According to PBE, RuCo2NiSi8 in R3m (+2% biaxial strain in the (10-10) plane) has a volume of 13.8 Å³ per atom.